| crystal | symmetry | system | method | remark | result |
|---|---|---|---|---|---|
| gas-phase dissociative ionization e⁻ + Nb(O)Me → NbO⁺ + CH3 + 2 e⁻ | - | - | CCSD(T)//ωB97X-D3(BJ) | not checked against measurements; some of this molecule's thresholds have a large triples correction | 0 K thermochemical threshold energy 9.73 eV |
| gas-phase dissociative electron attachment e⁻ + ZnMeEt → ZnMe + C2H5⁻ | - | - | r2SCAN-D4//ωB97X-D3(BJ) | not checked against measurements | 0 K thermochemical threshold energy 3.08 eV |
| gallium nitride | - | Ga-on-N antisite (Ga_N), charge +3, spin 1/2, about Cs symmetry | PBEsol on HSE06 geometries | this charge is never the stable one | net spin magnetization summed over all Ga sites 0.62 electrons; net spin magnetization summed over all N sites 0.38 electrons |
| Au | Fm-3m | Pd on Au's site at the intrinsic stacking fault on (111) | PBEsol on rescaled r2SCAN geometries (VASP) | not checked against measurements | segregation energy at the site closest to the fault plane (negative = bound) 0.066 eV; minimum segregation energy among sites near the fault, negative if attractive 0.009 eV |
| the aqueous oxidation of the Ga-P bond of Ga(OH)2(H2O)-PH2 (a cluster model of GaP) by Br2 | - | 3 further explicit waters, etchant at 1 mol/L, multistep oxidation | PBE0-D3(BJ)/SMD//B3LYP-D4 | this method missed its lab check; in ωB97M-V/SMD it lies below a neighboring minimum, so is no barrier from that side; the vibrations don't confirm a saddle; includes the metal's uptake of water; the metal may hold too few waters | Gibbs energy of the third transition state relative to the separated reactants (Ga-Br forms and P-Br breaks, 25 °C) -169.9 kJ/mol |
| gaseous ZnEt(OSiMe3) | - | name: ethyl(trimethylsiloxo)zinc | ωB97M-V without VV10//ωB97X-D3(BJ) | not checked against measurements | mean electronic polarisability at zero frequency 17.1 Å3 |
| HZO | Cmmm | Ti on the Hf site (Ti_Hf), with the pure elements as reservoirs | r2SCAN with HSE06 band edges | not checked against measurements | ΔHf (EF = E_VBM + Eg/2) 1.68 eV; lowest-formation-energy charge state at midgap 0.00 e |
| amorphous InGaZnO4 with 6.9 OH per nm² | - | O atom (bonded to C, and to Ga of the surface) of intact adsorbed acetic acid, coverage 0.86 per nm² | r2SCAN+rVV10 | one small patch, and a learned potential made the glass; the surface is metastable, as it has a lower form | O–C bond length 1.25 Å; O–Ga bond length to the surface 2.17 Å; Δz above the uppermost heavy atom of the adsorbate-free surface -0.2 Å |
| saddle point for the gas-phase BCl3 + CH3CH(CH3)OH → BCl2OCH(CH3)2 + HCl protonolysis reaction | - | singlet path | ωB97X-D3(BJ) | - | r_H–Cl (forming bond) 1.56 Å; Mayer bond order of the incipient H···Cl bond 0.54 |
| gas-phase oxidative-addition TS for Ni(CO)3 + CH4 → NiH(CH3)(CO)3 | - | singlet path | ωB97X-D3(BJ) | - | magnitude of the imaginary vibrational frequency 565 cm⁻¹; overall charge on the first reactant's atoms by Hirshfeld (stockholder) partitioning 0.19 e |
| the reaction SiH3SiH* → SiH3* + SiH* on Si-terminated tetragonal MoSi2(112) | - | - | optB88-vdW//rev-vdW-DF2 | not checked against measurements; the surface itself rearranges | reaction energy relative to isolated adsorbed species, without coadsorbate interactions -0.23 eV |
| ruthenium | P63/mmc | free-standing (11-20) slab, 0.68 nm thick,, 5 atomic layers | r2SCAN | magnetic here, unlike the bulk, perhaps spuriously; functionals differ widely on its moments | density of states at the Fermi level 0.909 states/(eV atom) |
| polar orthorhombic (Pca21) Hf0.5Zr0.5O2 with Y on 6.25% of the cation sites and compensating vacancies on 1.56% of the O sites | - | (001) film at 0% biaxial strain, one quasi-random Hf15Zr15Y2O63 cell | PBEsol | not checked against measurements | average clamped static dielectric constant 24.1; static dielectric constant perpendicular to the film plane at constant strain 25.5; orientationally averaged ε∞ 5.24; static relative permittivity εr along the long axis a at constant strain 21.0; static relative permittivity εr along the b axis at constant strain 25.9; static dielectric constant along the polar c axis at fixed strain 25.5 |
| Y atom occupying the N lattice site of a freestanding h-BN single layer | - | - | r2SCAN+rVV10 | such values missed their lab check | charge-state transition level (+2/+1) referenced to the VBM -0.99 eV; ε(+2/+1) vs. vacuum -7.03 eV |
| the reaction Al(CH3)2Cl* + TaI5* → Al(CH3)2ClI* + TaI4* on Al-terminated Al3Ta(110) | - | - | optB88-vdW//rev-vdW-DF2 | the same calculation in rev-vdW-DF2 missed its lab check; close to its periodic image, so may depend on the cell's size; further bonds break past the saddle | transition-state energy relative to the separately adsorbed reactants 0.83 eV |
| β-Si3N4 | P63/m | Se on N's site, on the N site with 3 Si neighbours at a mean 1.73 Å, net spin 0 μB at charge +1 and 1 μB at charge 0, in a metastable form at charge +1 | DD-r2SCAN | one charge is never the lowest (negative U); from an extrapolated curve; such values missed their lab check | E(q = 0, Req of q = +1) − E(q = 0, Req of q = 0) 2.20 eV |
| Al8 Mo3 | C2/m | Cl at an interstitial site (Cl_i), cell with β = 101° | RPBE + defect scattering theory | not checked against measurements; only the initial slope, as a whole at.% may add far less; may not be converged with the cell's size | Tr(Δρ0)/(3c) (c → 0) 14600 μΩ cm per at.% |
| β-gallium oxide | - | complex formed by Al on the Ga site and Si on the Ga site (Al_Ga–Si_Ga), charge +1, on the Ga site with 6 O at 1.94 to 2.07 Å and the Ga site with 4 O at 1.84 to 1.87 Å, atom: O with 1 Si at 1.66 Å and 1 Al at 2.00 Å, 1.7 Å from the defect | HSE06 ΔSCF on r2SCAN geometries | such values missed their lab check | O 1s core-level shift relative to the same site in the perfect crystal 0.75 eV; O 1s core-level shift with respect to the site-averaged pristine bulk value 0.85 eV |
| Ga1 Hf5 Sn3 | P63/mcm | r2SCAN structure | PBEsol + Boltzmann transport with a constant mean free path | not checked against measurements | [ρ(B) − ρ(0)]/ρ(0) (orbital, B ⊥ J, mean of three axes, Bλ = 100 T nm) 4.5 %; [ρ(B) − ρ(0)]/ρ(0) (orbital, B ⊥ J, mean of three axes, Bλ = 1000 T nm) 85 %; longitudinal orbital MR (three-axis average, field × mean free path = 100 T nm) 1.8 %; longitudinal orbital MR (three-axis average, field × mean free path = 1000 T nm) 23 % |
| the reaction Rh(acac)(CO)2* → Rh(CH3C(O)CHC(CH2)O)(CO)2* + H* on Rh(111) precovered with 10.2 Si per nm² | - | 1.57 nm² cell, acac: acetylacetonate | rev-vdW-DF2 | this method missed its lab check on clean surfaces' barriers; it binds differently on the clean surface | TS energy shift, covered minus clean surface, gas-referenced 0.99 eV |
| titanium aluminide | P4/mmm | free-standing (001) slab, 3.05 nm thick,, indices of the four-atom cell, 15 atomic layers, both faces Al-terminated, 300 K, current along [100] | RPBE on rescaled r2SCAN geometries | not checked against measurements | width-normalized ballistic conductance at ΔEF = -0.2 eV 30.1 G₀/nm; width-normalized ballistic conductance at ΔEF = -0.1 eV 30.7 G₀/nm; width-normalized ballistic conductance at ΔEF = +0.1 eV 25.3 G₀/nm; width-normalized ballistic conductance at ΔEF = +0.2 eV 23.7 G₀/nm |
| a-HfO2 with a surface OH coverage of 6.7 per nm² | - | reaction O-[C3H9Si]* + Ru(EtCp)2 → O-Ru(EtCp)* + [C3H9Si]EtCp (Ru(EtCp)2 = bis(ethylcyclopentadienyl)ruthenium) at a full inhibitor layer of (dimethylamino)trimethylsilane (bound by SiMe3(NMe2) + H* → SiC3H9* + C2H7N; 2.5 per nm²), 1.19 nm² cell, gas at 10 Pa | transition-state theory on optB88-vdW//r2SCAN+rVV10 | not checked against measurements; from a constrained structure, not a true saddle; one patch of a glass that a learned potential made; with estimated vibrations | log10 of the rate constant from the adsorbed state in s⁻¹ at 250 °C -35.1 |
| gas-phase reaction Al(C2H5)2(EtCp) → Al(cyclo[C(CH2CH2)CHCHCHCH])(C2H5) + C2H6 | - | - | transition-state theory on PBE0-D3(BJ) with Lindemann falloff | the same calculation in ωB97M-V missed its lab check on main-group rates | log₁₀ of the unimolecular rate constant k_uni (s⁻¹) at 300 °C in 100 Pa of N2 -4.8 |
| cobalt monosilicide | P213 | free-standing (100) slab, 0.66 nm thick,, 12 atomic layers, both faces Co/Si-terminated and cut 0.87 Å above the next Co/Si layer, with 5.2 N atoms/nm² adsorbed in an ordered layer on the top face, 300 K, current along the more conductive in-plane <100> axis | PBEsol on rescaled r2SCAN geometries | not checked against measurements; functionals differ widely on its moments | width-normalized ballistic conductance at ΔEF = -0.2 eV 1.06 G₀/nm; width-normalized ballistic conductance at ΔEF = -0.1 eV 2.41 G₀/nm; width-normalized ballistic conductance at ΔEF = +0.1 eV 2.49 G₀/nm; width-normalized ballistic conductance at ΔEF = +0.2 eV 2.53 G₀/nm |
| gas-phase DI channel e⁻ + CdF2 → 2e⁻ + CdF⁺ + F | - | - | B2GP-PLYP-D3(BJ)//ωB97X-D3(BJ) | not checked against measurements | 0 K thermochemical threshold energy 13.43 eV |
| surface reaction CH3CC(ads) → CH2CC(ads) + H(ads) on ScSi(010) with mixed Sc/Si termination (c < a < b) | - | - | harmonic transition-state theory on r2SCAN+rVV10//rev-vdW-DF2 | the same calculation in rev-vdW-DF2 missed its lab check on barriers | log10 of the rate constant of the forward reaction in s⁻¹ at 200 °C 4.2; log10 of the rate constant of the forward reaction in s⁻¹ at 300 °C 5.5; log10 of the rate constant of the forward reaction in s⁻¹ at 400 °C 6.5; lg(k_rev/s⁻¹) at 300 °C, site-normalised, unit coverages 3.7 |
| gas-phase reaction Zr(NiPr2)(OMe)3 → Zr(OMe)3 + NiPr2 | - | - | CCSD(T)//PBE0-D3(BJ) | not checked against measurements | enthalpy of bond dissociation at 298 K 360.4 kJ/mol |
| gas-phase dissociative ionization e⁻ + GaMe3(PMe3) → GaMe3 + PMe3⁺ + 2 e⁻ | - | - | PBE0-D3(BJ)//ωB97X-D3(BJ) | not checked against measurements | 0 K thermochemical threshold energy 8.40 eV |
| isolated system of one neutral hydrogen atom and one neutral argon atom | - | lowest electronic state found, head-on collision, by centre-of-mass energy | scalar-relativistic PBE0 | not checked against measurements | turning-point distance for a collision energy of 1000 eV 0.1261 Å; turning-point distance for a collision energy of 3000 eV 0.0591 Å |
| isolated system of one neutral lithium atom and one neutral strontium atom | - | lowest electronic state found, head-on collision, by centre-of-mass energy | scalar-relativistic ωB97M-V | not checked against measurements | turning-point distance for a collision energy of 1000 eV 0.3025 Å; turning-point distance for a collision energy of 3000 eV 0.1744 Å |
| Si3H8 adsorbed on the Si-terminated TaSi2(10-12) surface pre-covered by 6.5 I nm⁻² | - | 1.53 nm² cell | r2SCAN+rVV10//rev-vdW-DF2 | the same calculation in rev-vdW-DF2 missed its lab check on clean surfaces; the surface itself rearranges; an adsorbed state may be short-lived; it may split as it lands; the search may have missed a lower arrangement of the layer | adsorption energy, with more negative values meaning stronger binding -0.51 eV |
| the gas-phase reaction Hf(tBu)(OMe)3 → HfH(OMe)3 + Me2C=CH2 | - | - | ωB97M(2)//PBE0-D3(BJ) | not checked against measurements | heat of reaction at 298 K (ΔH, negative if exothermic) 94.0 kJ/mol |